First-principles data

With ωB97X-D3(BJ), we obtain for the formation of VOCl2 and SiCl4 from VOCl3 and SiCl3 via gas-phase abstraction a d(V-Cl) for the reacting bond of reactant 1 of 2.12 Å, a V–Cl Mayer bond order in the first reactant (reacting bond) of 1.12 and a Hirshfeld stockholder charge of the first reactant's vanadium atom of 0.45 e.